Calculations on initially clean GaAs(110) after adsorption of 22.2 F atoms per nm² (1.35 nm² surface cell) with r2SCAN+rVV10 (remark: a rebuilt layer, which a real surface needn't reach; from a provisional projection) yield a mean pre-modification ICOHP of the unbroken back bonds to As for a lifted surface Ga atom that binds 5 added F of -4.96 eV and a bond-averaged ICOHP after modification between a lifted surface Ga bound to 5 added F and the As neighbours to which it is still back-bonded of -4.95 eV.